Computed values

At the GGA-PBE level, a sheet of VZrSe4 (+3.6% biaxial strain in its plane) shows a mean distance to the nearest neighbour of 2.597 Å, a height between the outermost atoms of 3.126 Å, a shortest distance from V to its first shell of neighbours of 2.571 Å and a longest distance from V to its first shell of neighbours of 2.588 Å.